Calculated properties

1. LiCaGaAs$_2$ (space group P3m1): GGA-PBE heat of formation -0.77 eV atom⁻¹
2. A-type Pr$_2$O$_3$, +2% biaxial strain in the (10-10) plane: GGA-PBE magnetic moment 0.80 Bohr magnetons per atom
3. NaHgNiF$_6$ (space group P-31c): r²SCAN largest local spin magnetic moment μ$_{spin}$ 2.190 μB
4. HfSeS (space group P-3m1), +1.5% biaxial strain in the (0001) plane: r²SCAN+rVV10 mean atomic volume 24.3 Å3/atom